r²SCAN+rVV10//rev-vdW-DF2 gives SiH4 adsorbed on the silicon-terminated (112) face of tetragonal MoSi2 already covered with 8.1 chlorine atoms per square nanometer (lateral cell area: 1.24 nm²) (remark: the same calculation in rev-vdW-DF2 missed its lab check on clean surfaces; the surface itself rearranges; the layer has a lower arrangement that the search missed; may include a further rebuilding of the surface) an E_ads (negative if bound) of -0.25 eV and a change in adsorption energy relative to the clean surface (positive = weaker binding) of -0.03 eV. ωB97M-V//r²SCAN+rVV10 predicts that HBr adsorbate on GaN(0001) with H atop three out of four surface Ga atoms (molecular adsorbate, areal density 0.95 nm⁻²) (remark: not checked against measurements; the slab has an unscreened polarization field; at best metastable, as a reacted form is lower in r2SCAN+rVV10) has an adsorption energy E_ads (negative = exothermic) of -0.12 eV. RPBE-D3//r²SCAN+rVV10 predicts that PH3 on α-cristobalite SiO2(101) with 4.9 OCH3/nm² (molecular adsorbate, areal density 0.61 nm⁻²) (remark: not checked against measurements) has an adsorption energy E_ads (negative = exothermic) of -0.16 eV. ωB97M-V//r²SCAN+rVV10 predicts that B2H6 adsorbed on Ge(100)-(2×1), with one OH and one H on each dimer, and every OH on the same side of the row (coverage 0.78 per nm², intact) (remark: not checked against measurements) has an adsorption energy E_ads (negative = exothermic) of -0.33 eV. ωB97M-V//r²SCAN+rVV10 predicts that pyridine adsorbed on bare anatase TiO2(001) (coverage 0.78 per nm², intact) (remark: the real surface's reconstruction is left out; the surface is metastable, as it has a lower form; a bond of the surface opens) has an adsorption energy E_ads (negative = exothermic) of -1.61 eV. RPBE-D3//r²SCAN+rVV10 predicts that O2/α-Al2O3(1-102), hydroxylated (terminal OH: 4.1 nm⁻², bridging OH: 4.1 nm⁻²) (molecular adsorbate, areal density 0.82 nm⁻²) (remark: not checked against measurements) has an adsorption energy E_ads (negative = exothermic) of -0.06 eV. RPBE//rev-vdW-DF2 gives N2 adsorbed on Ru(0001) precovered with 4.9 C2H5 per nm² (1.02 nm² cell) (remark: the same calculation in rev-vdW-DF2 missed its lab check on clean surfaces; the layer has a lower arrangement that the search missed; the search may have missed a lower arrangement of the layer) an E_ads (negative if bound) of -0.03 eV and a change in adsorption energy relative to the clean surface (positive = weaker binding) of 0.28 eV. rev-vdW-DF2 gives Ti(CH3)Cl3 adsorbed on an aluminum-terminated Al3Ti(110) slab precovered with 10.0 chlorine atoms per nm² (lateral cell area: 1.4 nm²) (remark: this method missed its lab check on clean surfaces; the surface itself rearranges; an adsorbed state may be short-lived; the layer has a lower arrangement that the search missed; may include a further rebuilding of the surface) an E_ads (negative if bound) of -0.41 eV. HSE06-D3//r²SCAN+rVV10 predicts that BCl3 adsorbed on hydroxylated tetragonal SrTiO3(001), SrO-terminated, with 3.3 OH bridging two Sr and 3.3 lattice OH per nm² (molecular adsorbate, areal density 0.83 nm⁻²) (remark: not checked against measurements; the real surface's reconstruction is left out; the surface is metastable, as it has a lower form; at best metastable, as a reacted form is lower in r2SCAN+rVV10; a bond of the surface opens) has an adsorption energy E_ads (negative = exothermic) of -3.45 eV. RPBE//rev-vdW-DF2 predicts that AlH2(acac) adsorbed on Al/Cu-terminated θ-CuAl2(101) (acac: acetylacetonate) (remark: the same calculation in rev-vdW-DF2 missed its lab check) has an E_ads (negative if bound) of 0.08 eV and a ΔE_f [Al(s), CH4(g), H2O(g), H2(g) reference] of 5.26 eV. RPBE-D3//r²SCAN+rVV10 predicts that aniline adsorbed on zinc-blende ZnS(110), with one H2S for each top Zn, a third of them split into SH and H (molecular adsorbate, areal density 0.82 nm⁻²) (remark: not checked against measurements; at best metastable, as a reacted form is lower in r2SCAN+rVV10) has an adsorption energy E_ads (negative = exothermic) of -0.57 eV. rev-vdW-DF2//r²SCAN+rVV10 gives EtSH adsorbed on bare diamond(100), with symmetric dimers (2×1) (molecular adsorbate, areal density 0.99 nm⁻²) (remark: the same calculation in r2SCAN+rVV10 missed its lab check; at best metastable, as a reacted form is lower in r2SCAN+rVV10) an adsorption energy E_ads (negative = exothermic) of -0.56 eV. RPBE//rev-vdW-DF2 gives the SiH3Cl adsorbate on the Si termination of NiSi2(111) with an existing CO adlayer (7.8 CO nm⁻²) (lateral cell area: 1.15 nm²) (remark: the same calculation in rev-vdW-DF2 missed its lab check on clean surfaces; the surface itself rearranges; the layer rearranges into a lower form than its reference; an adsorbed state may be short-lived; the layer has a lower arrangement that the search missed; the layer is metastable) an E_ads (negative if bound) of 0.23 eV and a change in adsorption energy relative to the clean surface (positive = weaker binding) of 0.08 eV. rev-vdW-DF2 predicts that MoI4 adsorbed on Mo(110) precovered with 5.3 I per nm² (1.12 nm² cell) (remark: this method missed its lab check on clean surfaces; an adsorbed state may be short-lived) has an E_ads (negative if bound) of -0.58 eV. HSE06-D3//r²SCAN+rVV10 predicts that WCl5 on clean GaAs(110) (molecular adsorbate, areal density 0.74 nm⁻²) (remark: the same calculation in r2SCAN+rVV10 missed its lab check) has an adsorption energy E_ads (negative = exothermic) of -2.10 eV. r²SCAN+rVV10//rev-vdW-DF2 predicts that PF3 adsorbed on the P-precovered (7.9 nm⁻²), Al/Rh-terminated RhAl(110) surface (lateral cell area: 1.01 nm²) (remark: the same calculation in rev-vdW-DF2 missed its lab check on clean surfaces; the layer has a lower arrangement that the search missed; the search may have missed a lower arrangement of the layer) has an E_ads (negative if bound) of -0.47 eV. r²SCAN+rVV10//rev-vdW-DF2 predicts that Al(C2H5)2(acac) adsorbed on Al/Cu-terminated η2-CuAl(001) (axes b < c < a) (acac: acetylacetonate) (remark: the same calculation in rev-vdW-DF2 missed its lab check) has an E_ads (negative if bound) of -2.44 eV and a ΔE_f [Al(s), CH4(g), H2O(g), H2(g) reference] of 4.70 eV. RPBE//rev-vdW-DF2 predicts that Rh(C2H4)2(2,4-pentanedionate) adsorbed on Rh(111) with a precoverage of 7.6 CO per nm² (1.57 nm² cell, acac: acetylacetonate) (remark: the same calculation in rev-vdW-DF2 missed its lab check on clean surfaces) has an E_ads (negative if bound) of 2.56 eV. RPBE-D3//r²SCAN+rVV10 gives ZrCp(NMe2)3 adsorbed on Si(111), with one Cl on each top Si atom (coverage 0.87 per nm², intact) (remark: not checked against measurements; the gap nearly closes, so it's sensitive to the cell and method) an adsorption energy E_ads (negative = exothermic) of -0.58 eV. r²SCAN+rVV10 gives SiMe3Cl adsorbed on fluorinated bixbyite Y2O3(111), with 9.3 F per nm² (coverage 0.52 per nm², intact) (remark: not checked against measurements; one of several forms of this termination; at best metastable, as a reacted form is lower in r2SCAN+rVV10) an adsorption energy E_ads (negative = exothermic) of -0.62 eV. r²SCAN+rVV10//rev-vdW-DF2 predicts that Al(CH3)2Cl on the Al/Ni-terminated (110) surface of NiAl at an initial PF3 coverage of 3.2 nm⁻² (lateral cell area: 0.94 nm²) (remark: the same calculation in rev-vdW-DF2 missed its lab check on clean surfaces; it may split as it lands) has an E_ads (negative if bound) of -1.03 eV and a change in adsorption energy relative to the clean surface (positive = weaker binding) of 0.25 eV. ωB97M-V//r²SCAN+rVV10 predicts that HBr on clean monoclinic WO3(001) (molecular adsorbate, areal density 0.92 nm⁻²) (remark: not checked against measurements; at best metastable, as a reacted form is lower in r2SCAN+rVV10) has an adsorption energy E_ads (negative = exothermic) of -0.49 eV. rev-vdW-DF2 gives CO* on CsCl-structured RuSi(110), Ru/Si-terminated, precovered with 14.4 Si nm⁻² (lateral cell area: 0.97 nm²) (remark: this method missed its lab check on clean surfaces; an adsorbed state may be short-lived) an E_ads (negative if bound) of -0.54 eV and a change in adsorption energy relative to the clean surface (positive = weaker binding) of 1.23 eV. rev-vdW-DF2//r²SCAN+rVV10 gives TaCl5 adsorption on chlorinated monoclinic HfO2(-111) bearing 2.3 μ1-Cl and 6.9 μ2-Cl per nm² (molecular adsorbate, areal density 0.76 nm⁻²) (remark: not checked against measurements) an adsorption energy E_ads (negative = exothermic) of -0.57 eV. vdW-DF2 gives C2H5OH* on an otherwise adsorbate-free Ag(111) facet (molecular adsorbate, areal density 0.87 nm⁻²) (remark: the same calculation in r2SCAN+rVV10 missed its lab check) an adsorption energy E_ads (negative = exothermic) of -0.37 eV. RPBE//rev-vdW-DF2 gives CO adsorbed on a silicon-terminated Mo3Si(110) slab precovered with 17.0 oxygen atoms per nm² (lateral cell area: 1.35 nm²) (remark: the same calculation in rev-vdW-DF2 missed its lab check on clean surfaces; the surface itself rearranges; the layer rearranges into a lower form than its reference; the search may have missed a lower arrangement of the layer; may include a further rebuilding of the surface) an E_ads (negative if bound) of -0.36 eV and a change in adsorption energy relative to the clean surface (positive = weaker binding) of 0.93 eV. RPBE-D3//r²SCAN+rVV10 gives dicobalt hexacarbonyl tert-butylacetylene adsorbed on bare Cu2O(111) (molecular adsorbate, areal density 0.81 nm⁻²) (remark: not checked against measurements; partly dissociated, with a bond stretched by over 18%; the surface is metastable, as it has a lower form; a bond of the surface opens) an adsorption energy E_ads (negative = exothermic) of -1.27 eV. rev-vdW-DF2 predicts that HF adsorbed on the silicon-terminated (112) face of tetragonal WSi2 already covered with 14.5 fluorine atoms per square nanometer (lateral cell area: 1.24 nm²) (remark: this method missed its lab check on clean surfaces; the surface itself rearranges; the layer rearranges into a lower form than its reference; the layer has a lower arrangement that the search missed; may include a further rebuilding of the surface) has an E_ads (negative if bound) of -0.32 eV and a change in adsorption energy relative to the clean surface (positive = weaker binding) of -0.07 eV. HSE06-D3//r²SCAN+rVV10 predicts that WF6 adsorbed on bare 4H-SiC(11-20) (molecular adsorbate, areal density 0.93 nm⁻²) (remark: the same calculation in r2SCAN+rVV10 missed its lab check; partly dissociated, with a bond stretched by over 18%; the gap nearly closes, so it's sensitive to the cell and method; at best metastable, as a reacted form is lower in r2SCAN+rVV10) has an adsorption energy E_ads (negative = exothermic) of -2.81 eV. RPBE//rev-vdW-DF2 gives CH3 adsorbed on an aluminum-terminated Al3Ta(110) slab precovered with 9.3 carbon atoms per nm² (lateral cell area: 1.4 nm²) (remark: the same calculation in rev-vdW-DF2 missed its lab check on clean surfaces; the surface itself rearranges; the layer rearranges into a lower form than its reference; the layer has a lower arrangement that the search missed; the search may have missed a lower arrangement of the layer; may include a further rebuilding of the surface) an E_ads (negative if bound) of -2.18 eV. RPBE//rev-vdW-DF2 predicts that cyclo-CH2CH2CH2CH2CH2CH2CH2CH2_ads at the Pt(111) surface (remark: the same calculation in rev-vdW-DF2 missed its lab check) has an E_ads (negative if bound) of 0.46 eV and a formation energy relative to CH4(g) and H2(g) of 7.25 eV. rev-vdW-DF2 predicts that SiH3Cl adsorbed on a silicon-terminated TaSi2(10-12) slab precovered with 15.7 fluorine atoms per nm² (lateral cell area: 1.53 nm²) (remark: this method missed its lab check on clean surfaces; the surface itself rearranges; the layer rearranges into a lower form than its reference; an adsorbed state may be short-lived; it may split as it lands; the layer has a lower arrangement that the search missed; the search may have missed a lower arrangement of the layer; may include a further rebuilding of the surface) has an E_ads (negative if bound) of -0.38 eV.